With ωB97M-V//ωB97X-D3(BJ), we obtain for the gas-phase ion-pair formation e⁻ + InCl2(NEtMe) → InCl(NEtMe)⁺ (rearranged) + Cl⁻ + e⁻ (remark: not checked against measurements) a minimum energy thermochemically required for the reaction at 0 K of 7.17 eV.